First-principles data

1. amorphous form of InGaZnO4, O atom (bonded to 2 In and 1 Ga at 1.83 to 2.06 Å), sample 5, generated by quenching, no defect introduced: r2SCAN with semicore states (remark: such values missed their lab check; a learned potential made the glass) nuclear quadrupole coupling constant C_Q of ¹⁷O 5.39 MHz